Simulation summary

At the r2SCAN-D4/SMD//B3LYP-D4 level, the aqueous cleavage of the Si-O bond of SiH2(OSiH3)-OSiH3 (a cluster model of hydrogen silsesquioxane) by HF (3 further explicit waters, etchant at 1 mol/L, associative path) (remark: this method missed its lab check) shows a ΔGRC relative to isolated reactants (T = 25 °C) of 30.7 kJ/mol, a Gibbs energy change at 25 °C on going from the separated reactants to transition state 1 (Si-F formation accompanied by 2 H transfers) of 42.1 kJ/mol, a ΔG(INT) vs. separated reactants (adduct, 25 °C) of 39.1 kJ/mol, a ΔG(TS2, Si–O cleavage + 2 H transfers) vs. separated reactants at 25 °C of 36.9 kJ/mol and a ΔGPC relative to isolated reactants (T = 25 °C) of 26.1 kJ/mol.
According to harmonic transition-state theory on r2SCAN+rVV10//rev-vdW-DF2, the reaction ScHCp2* + H* → ScCp2* + H2* on Al/Sc-terminated Al3Sc(111) (remark: the same calculation in rev-vdW-DF2 missed its lab check on barriers; only an estimate, as no saddle converged) has a log10 of the forward rate coefficient in s⁻¹ per surface site at 200 °C, for unit coverages of the reactants of -1.1, a log10 of the forward rate coefficient in s⁻¹ per surface site at 300 °C, for unit coverages of the reactants of 1.4, a log10 of the forward rate coefficient in s⁻¹ per surface site at 400 °C, for unit coverages of the reactants of 3.1 and a common logarithm of the rate constant of the back reaction in s⁻¹ per site, at 300 °C and unit coverages of 6.4.
At the r2SCAN+rVV10 level, Co grown pseudomorphically on clean WC(0001) with W termination (remark: this method missed its lab check on wetting; the reference is hcp Co, though this method puts fcc lower) shows a ΔEf (ML 1) per atom vs. unstrained bulk metal, negative for wetting of 0.03 eV, a differential formation energy per atom of monolayer 2 (reference: unstrained bulk metal) of 0.23 eV, a differential formation energy per atom of monolayer 3 (reference: unstrained bulk metal) of 0.47 eV and a change in surface energy on adding the first monolayer, relative to the bulk metal of 0.08 J/m^2.
According to HSE06 on r2SCAN+rVV10 geometries, polar orthorhombic (Pca21) ZrO₂ with Ba on 3.12% of the cation sites and compensating vacancies on 1.56% of the O sites ((111) film at +3% biaxial strain, one quasi-random Zr31BaO63 cell, lowest unconstrained path found for polarization reversal in 32 formula units) has a calculated E_gap (at the transition state) of 5.3 eV.